Computed values

r2SCAN meta-GGA gives rhombohedral Sc2InS (#160) a DOS near E_F (about ±0.2 eV) of 0.508 states/eV per atom, a direction-averaged ω_p of 3.462 eV, a free-carrier plasma energy in the ab plane of 3.908 eV, a c-axis Drude plasma frequency of 2.326 eV, a ⟨ρλ⟩ (orientational average) of 19.84 10⁻¹⁶ Ω m² and a ρ_0λ within the basal plane of 16.24 10⁻¹⁶ Ω m².